| compound | space group | case | method | result |
|---|---|---|---|---|
| orthorhombic HoZn$_{2}$(101) slab | Imma, #74 | top layer 2 Zn, then Ho | r²SCAN | surface energy 1.6 J/m2 |
| monoclinic SrMg$_{2}$Ga$_{2}$N$_{4}$(10-1) slab | Cm, #8 | top layer half a layer of Sr, then N and Ga and, on the other side, top layer half a layer of Sr, then N | r²SCAN | mean surface energy 1.55 J/m²; mean tensile surface stress averaged over directions 0.4 N/m |
| rhombohedral Zr$_{2}$Ru$_{3}$Sb$_{2}$(01-15) slab | R3m, #160 | top layer Sb, then Ru, from the bulk band edges | r²SCAN | electron affinity 3.4 eV |
| monoclinic PbIn$_{2}$I$_{2}$Br$_{2}$ | C2/m, #12 | - | r2SCAN+rVV10 | layer thickness between outermost nuclei 4.00 Å; layer spacing in the crystal 6.60 Å; shortest contact between layers 3.52 Å |